Crystal  System  Method  Remark  Momentum transfer cross-section σ_mt at a collision energy of 100 eV [Å²]  Momentum transfer cross-section σ_mt at a collision energy of 300 eV [Å²]  Momentum transfer cross-section σ_mt at a collision energy of 1000 eV [Å²]  Momentum transfer cross-section σ_mt at a collision energy of 3000 eV [Å²]
isolated neutral Si–La diatomic system  lowest electronic state obtained, classical binary collision, repulsive part of the potential only, energy in the centre-of-mass frame  scalar-relativistic Hartree-Fock  not checked against measurements  4.69  2.67  1.29  0.611